First-principles data

Compound & Symmetry & Theory & Remark & net spin moment [μB per atom] \\
\hline
CsFeRuAs2 (cesium iron ruthenium arsenide) & Pmma & r²SCAN & - & 0.00 \\
Pd6PbTe2 (palladium lead telluride) & I4mm & r²SCAN & - & 0.00 \\
Yb3Mg3GaAl2 & P-62m & r²SCAN & - & 0.00 \\
AlZrO2N & P3m1 & rev-vdW-DF2 & - & 0.00 \\
Ta4Os7Si6 & Im-3m & GGA-PBE & - & 0.00 \\
PdAuGa4 & R-3m & r²SCAN & - & 0.00 \\
CsLiMnO3 (cesium lithium manganese oxide) & Pmma & r2SCAN+U & - & 0.00 \\
Li-Cu-In compound Li2Cu2In & P41212 & r²SCAN & - & 0.00 \\
ThTiSi (thorium titanium silicide) & P4/nmm & r2SCAN+rVV10 & the magnetic order is undecided & 0.14 \\
Mg2MnO3 & I4/mmm & r²SCAN & - & 0.00 \\
CrTi2O6 (chromium titanium oxide) & P42/mnm & GGA-PBE & - & 0.22 \\
Mo3Re3Si2 & R32 & r²SCAN & - & 0.00 \\
MnFe2As (manganese iron arsenide) & Fm-3m & GGA-PBE & - & 1.00 \\
K2CdSiS4 & Pmmn & HSE & - & 0.00 \\
BaLa2ZnS5 (barium lanthanum zinc sulfide) & I4/mcm & r2SCAN+rVV10 & - & 0.00 \\
lithium manganese(III) oxide & Cm & r²SCAN & - & 0.00 \\